Calculated properties

Task: estimate the GGA-PBE result for Li4Ga (I4/m).
Answer: density 1.95 g/cm^3, decomposition energy (negative if stable) 4 meV atom⁻¹, cohesive energy per atom 2.00 eV per atom and electronic density of states at the Fermi level N(E_F) 0.34 per eV per atom

Q: What does r2SCAN+rVV10 give for BaP7 (P-1, #2)?
A: The density is 2.74 g/cm^3, the decomposition energy (negative if stable) is 75 meV atom⁻¹ and the cohesive energy per atom is 3.76 eV per atom.